Computed values

We ran r2SCAN molecular dynamics on one impact of a neutral 15 eV Ar atom on clean Si₀.₅Ge₀.₅(100) with the p(2×2) buckled-dimer reconstruction (incident along the normal, aimed at a point 0.1 Å from the highest atom, which is Ge, on a line that passes 0.09 Å from Ge at the top and 1.84 Å from Ge 1.7 Å below the top, slab at 0 K, at the moment of the greatest force on the projectile) (remark: the slab is thin for this impact; one trajectory, not a mean) and found that its projectile depth d below the host's uppermost atom (d < 0 above it) is -1.48 angstrom.

When one impact of a neutral 50 eV Ar atom on rearranged configuration of F- and NH-bearing amorphous Si₃N₄ (incident along the surface normal, impact point 0.1 Å from the centre of the widest gap among the topmost atoms, path 0.24 Å from H at 1.7 Å below the top and 0.37 Å from N at 2.5 Å below the top, substrate at 0 K, snapshot at maximum force on the projectile) is calculated with r2SCAN molecular dynamics (remark: the slab is thin for this impact; one trajectory, not a mean; a learned potential made the glass), the projectile depth d below the host's uppermost atom (d < 0 above it) is 1.17 angstrom.

When one impact of a neutral 50 eV Ar atom on clean TiN(100) surface (incident at 30° from the normal, on a line that passes 0.06 Å from N at the top and 1.98 Å from Ti 0.2 Å below the top, slab at 0 K, depths below the host's highest atom, negative above it) is calculated with r2SCAN molecular dynamics (remark: one trajectory, not a mean), the depth z of the projectile 0.8 fs into the simulation is -4.03 angstrom, the depth z of the projectile 5 fs into the simulation is -3.46 angstrom, the depth z of the projectile 9.2 fs into the simulation is -2.90 angstrom, the depth z of the projectile 13.4 fs into the simulation is -2.34 angstrom, the depth z of the projectile 17.6 fs into the simulation is -1.78 angstrom and the depth z of the projectile 22.1 fs into the simulation is -1.23 angstrom.

We ran r2SCAN molecular dynamics on one impact of a neutral 25 eV Ar atom on dimerized Si(100) (2×1) with a single Br chemisorbed on every dimer atom (normal incidence, aimed at a point 0.1 Å from the middle of the widest gap between the top atoms, trajectory passing 1.90 Å from a Si atom 1.2 Å below the top and 0.15 Å from a Si atom 2.5 Å below the top, slab at 0 K, depth measured down from the host's highest atom, negative above it) (remark: the slab is thin for this impact; one trajectory, not a mean) and found that its depth z of the projectile 568 fs into the simulation is 3.24 angstrom.